Task: estimate the r2SCAN + Landauer transport result for P at the Σ3 (112)[1-10] symmetric tilt grain boundary (coherent twin) in bcc Mo (substituting for Mo, 1.37 solute atoms per nm²) (remark: this method missed its lab check on pure metals' clean boundaries; may not be converged).
Answer: solute-induced increase in specific grain boundary resistance 0.093 fΩ m², AR 0.753 fΩ m², average electron reflection coefficient 47.5 % and Landauer conductance per unit area 0.6303 ×10¹⁵ S/m²

Task: estimate the PBEsol + Landauer transport result for interstitial O at the asymmetric 61.9° grain boundary (1 -5 5)/(-7 -1 1) (Σ17) in fluorite CoSi2 (site ranked 55 of 77 from the most stable by a learned potential, 0.99 solute atoms per nm²) (remark: the same calculation in r2SCAN missed its lab check on pure metals' clean boundaries; may depend on the cell's size; without spin, though a magnetic state lies lower; may not be converged).
Answer: solute-induced increase in specific grain boundary resistance 0.3 fΩ m², AR 3.16 fΩ m², R̄ (incident from (1 -5 5) grain) 71.8 %, R̄ (incident from (-7 -1 1) grain) 71.6 % and Landauer conductance per unit area 0.2271 ×10¹⁵ S/m²

Task: estimate the r2SCAN + Landauer transport result for the Σ3 (112) symmetric tilt grain boundary about the [1-10] axis in CsCl-type RuAl, with Cu substituting for Ru (solute coverage 4.59 atoms/nm²) (remark: this method missed its lab check on pure metals' clean boundaries; the solute changed the boundary's structure; may not be converged).
Answer: solute-induced increase in specific grain boundary resistance 0.739 fΩ m², AR 1.39 fΩ m², average electron reflection coefficient 65.6 % and Landauer conductance per unit area 0.4705 ×10¹⁵ S/m²

Q: What does PBEsol + Landauer transport give for Ag at the Σ27 (115)[1-10] symmetric tilt grain boundary in fcc Cu (substituted for Cu, areal solute concentration 3.01 atoms/nm²) (remark: the same calculation in r2SCAN missed its lab check on pure metals' clean boundaries; may depend on the cell's size; may not be converged)?
A: The solute-induced increase in specific grain boundary resistance is 0.014 fΩ m², the AR is 0.136 fΩ m², the average electron reflection coefficient is 13.3 % and the Landauer conductance per unit area is 0.9816 ×10¹⁵ S/m².

Q: What does r2SCAN + Landauer transport give for the Σ5 (310)[001] symmetric tilt grain boundary in L1_2-type Al3Sc doped with interstitial boron (solute coverage 1.89 atoms/nm²) (remark: this method missed its lab check on pure metals' clean boundaries; may not be converged)?
A: The solute-induced increase in specific grain boundary resistance is 0.25 fΩ m², the AR is 2.04 fΩ m², the average electron reflection coefficient is 54.1 % and the Landauer conductance per unit area is 0.2651 ×10¹⁵ S/m².

Q: What does LDA + Landauer transport give for Co on the Al site at the (101)[010] symmetric tilt grain boundary of θ-CuAl2 (solute coverage 1.08 atoms/nm²) (remark: the same calculation in r2SCAN missed its lab check on pure metals' clean boundaries; a lower structure of the clean boundary exists; what a magnetic solute adds depends strongly on the functional; the functionals differ on the solute's moment; may not be converged; its magnetic state is unsure)?
A: The solute-induced increase in specific grain boundary resistance is 0.043 fΩ m², the AR is 0.670 fΩ m², the average electron reflection coefficient is 40.7 % and the Landauer conductance per unit area is 0.6082 ×10¹⁵ S/m².

Q: What does PBEsol + Landauer transport give for the P-doped Σ3 (111)[1-10] coherent twin grain boundary of fcc Rh (substituted for Rh, areal solute concentration 1.33 atoms/nm²) (remark: the same calculation in r2SCAN missed its lab check on pure metals' clean boundaries; may not be converged)?
A: The solute-induced increase in specific grain boundary resistance is 0.0825 fΩ m², the AR is 0.160 fΩ m², the average electron reflection coefficient is 26.1 % and the Landauer conductance per unit area is 1.627 ×10¹⁵ S/m².

Task: estimate the PBEsol + Landauer transport result for Cu at the Σ5 (310)[001] symmetric tilt grain boundary in fcc Al (interstitial solute, N/A = 3.96 nm⁻²) (remark: the same calculation in r2SCAN missed its lab check on pure metals' clean boundaries; may not be converged).
Answer: solute-induced increase in specific grain boundary resistance 0.083 fΩ m², AR 0.401 fΩ m², average electron reflection coefficient 37.8 % and Landauer conductance per unit area 0.9432 ×10¹⁵ S/m²

Q: What does LAK + Landauer transport give for Mo on the Si sublattice at the (011) twin in C54 TiSi2 (3.53 nm⁻² solute, setting a < b < c) (remark: the same calculation in r2SCAN missed its lab check on pure metals' clean boundaries; may not be converged)?
A: The solute-induced increase in specific grain boundary resistance is 0.845 fΩ m², the AR is 1.66 fΩ m², the average electron reflection coefficient is 50.5 % and the Landauer conductance per unit area is 0.3044 ×10¹⁵ S/m².

Q: What does r2SCAN + Landauer transport give for the Σ3 (112) symmetric tilt grain boundary about the [1-10] axis in CsCl-type NiAl, with Si substituting for Al (solute coverage 2.49 atoms/nm²) (remark: this method missed its lab check on pure metals' clean boundaries; may not be converged)?
A: The solute-induced increase in specific grain boundary resistance is 0.041 fΩ m², the AR is 0.332 fΩ m², the average electron reflection coefficient is 25.8 % and the Landauer conductance per unit area is 0.7772 ×10¹⁵ S/m².

Task: estimate the PBEsol + Landauer transport result for Ni substituting for Si at the (011) twin boundary in MnP-type NiSi (1.51 solute atoms per nm²) (remark: the same calculation in r2SCAN missed its lab check on pure metals' clean boundaries; the solute hardly binds there; the solute's site lies off the boundary plane; may not be converged).
Answer: solute-induced increase in specific grain boundary resistance 0.22 fΩ m², AR 2.00 fΩ m², average electron reflection coefficient 53.3 % and Landauer conductance per unit area 0.2664 ×10¹⁵ S/m²

Q: What does r2SCAN + Landauer transport give for Al at the (11-22)[1-100] symmetric tilt boundary in hexagonal close-packed Ru (substituted for Ru, areal solute concentration 4.23 atoms/nm²) (remark: this method missed its lab check on pure metals' clean boundaries; may not be converged)?
A: The solute-induced increase in specific grain boundary resistance is 0.235 fΩ m², the AR is 0.627 fΩ m², the average electron reflection coefficient is 51.3 % and the Landauer conductance per unit area is 0.8182 ×10¹⁵ S/m².